DFT results

crystal, space group, system, theory, remark, result
alpha-quartz SiO₂, -, "Na interstitial complexed with C replacing O (Naᵢ–C_O), charge 0, spin 1/2, about C1 symmetry, nucleus: O with 2 Si at 1.60 Å, 2.79 Å from the atom with the most spin", HSE06, -, smallest-magnitude principal value of the ¹⁷O hyperfine tensor -1.24 MHz; ¹⁷O HFC principal value Aii (second largest in magnitude) -1.38 MHz; ¹⁷O A-tensor eigenvalue of largest magnitude -10.9 MHz; core-polarisation term of the isotropic ¹⁷O HFCC 2.34 MHz
zinc-blende GaP, -, "Pd replacing Ga (Pd_Ga), total magnetization (μB): 2 for q = +1, 3 for q = 0", r2SCAN, "the spin is unsure; from an extrapolated curve; such barriers missed their lab check, and real ones can be far lower", classical hole capture barrier at charge 0 from the configuration coordinate diagram 0.00 eV
"S-doped GaAlAs₂ (P-4m2, 1.4×10²¹ cm⁻³, 6.25% of As sites substituted)", -, "ordered alloy, periodic dopants in charge state q = 0, undoped lattice parameters from r2SCAN, w/o SOC", LAK on r²SCAN geometries, not checked against measurements, "valence-band shift ΔEv relative to the undoped crystal, aligned at the host cores -0.129 eV; spectral weight PKm(k) of the valence band edge state 94 %; VBM weight on S 1.9 %; dopant-induced CB edge shift (host-core reference) -0.147 eV; band-unfolding weight of the CBM state 96 %; fraction of the conduction band edge state on sulfur 3.3 %"
monoclinic ZrO2, P21/c, "Hf on Zr's site next to N on O's site, charge +2, spin 1/2, on the O site with 3 Zr at a mean 2.09 Å, about C1 symmetry, nucleus: O with 1 N at 1.38 Å and 3 Zr at 2.29 to 2.31 Å, 1.38 Å from the atom with the most spin", HSE06, -, smallest-magnitude principal value of the ¹⁷O hyperfine tensor 7.94 MHz; ¹⁷O HFC principal value Aii (second largest in magnitude) 11.7 MHz; ¹⁷O A-tensor eigenvalue of largest magnitude -59.9 MHz; core-polarisation term of the isotropic ¹⁷O HFCC 17.3 MHz